First-principles data

Crystal, Case, Functional, Remark, Result
rutile-type TiO2 with 2 substitutional Al on the Ti sublattice and 1 vacancy on the O sublattice per 16-formula-unit cell, "lowest-energy configuration found, (100) film under +2% biaxial strain, space group P1, ideal rutile axes", PBEsol, not checked against measurements; the rutile cell can't hold a distortion that may lower it, lattice parameter a 4.480 Å; unit cell parameter b 4.672 Å; lattice constant c 2.992 Å; V/f.u. 31.30 Å^3; maximum lattice angle deviation from 90° 1.1 deg
diffusion of the Si self-interstitial along the coincidence interface of Si-terminated CoSi2(111) with two sheets of graphene, "3:7 interface supercell, layers twisted by 10.9°, graphene lattice strained 0.1% and 0.1%", r2SCAN+rVV10, "the same calculation in r2SCAN missed its lab check; an idealized interface; the defect's lowest form includes an antisite, and might come apart", "ΔE_seg (reference: same defect in bulk CoSi2, negative = segregation favored) -1.76 eV"
vacancy of S beside a vacancy of S across the layer in free-standing monolayer SnS (puckered), -, HSE06, a further charge may be stable, stable charge state at midgap Fermi level 0.00 e; largest stable q (signed) 2 e; q_min (stable charge states) -2 e
Si on Al's site in a stack of amorphous Al2O3 between Mo(110) electrodes, "3.1 Å from the electrode's outer plane at interface 1, in the amorphous Al2O3, at a site bonded to 4 O, 8.9×10¹³ per cm²", r2SCAN, one site in one model; only its sign was checked against measurements, "change in n-type Schottky barrier height, ΔSBH_n (positive with rising EWF) -0.31 eV"
polar orthorhombic (Pca21) HfO2 with V on 3.12% of the cation sites and N on 1.56% of the anion sites, "zero pressure, one Hf31VO63N SQS", PBEsol, -, "εr^S (static, mean) 24.0; static dielectric constant along the long a axis at fixed strain 21.1; εb at fixed strain (static) 26.1; clamped static relative permittivity along the polar axis c 24.7"
t-phase HfO2 (P42/nmc) with 12.5% Al (cation-site basis) and 3.12% compensating O vacancies (O-site basis), "Hf28Al4O62 SQS supercell, one configuration, matched to the polar phase's (111) plane at +2% biaxial strain, own lowest-energy orientation", PBEsol, "not checked against measurements; the tetragonal cell is distorted, and is tetragonal only on average", "shortest pseudocubic lattice parameter 5.055 Å; pseudocubic lattice parameter bpc, with apc ≤ bpc ≤ cpc 5.057 Å; longest edge of the pseudocubic cell 5.225 Å"
"α-phase Al2O3(0001) surface after hydroxylation, with an areal density of bridging OH of 15.3 nm⁻²", "reaction O-SiMe3* + Al2Me6 → O-Al2Me5* + SiMe4 (inhibitor's displacement; following O-H* + SiMe3(NMe2) → O-SiMe3* + HNMe2; the grafted Si is bonded to one O of the surface), 1.37 nm² surface cell", rev-vdW-DF2//r2SCAN+rVV10, not checked against measurements; other bonds change too, "E_rxn (separated products vs. separated reactants) -0.67 eV; reaction energy to the adsorbed product state, referenced to the separated reactants, before desorption -1.20 eV; desorption energy of the gas-phase product 0.52 eV"
"wz-AlN:Ca,Ge with 4.17% Ca and 4.17% Ge as percentages of all cation sites", "zero pressure, one Al44Ca2Ge2N48 SQS", r2SCAN+rVV10, -, average AIM (Bader) charge of Al 2.50 e; average AIM (Bader) charge of Ca 1.42 e; average AIM (Bader) charge of Ge 2.07 e; average AIM (Bader) charge of N -2.44 e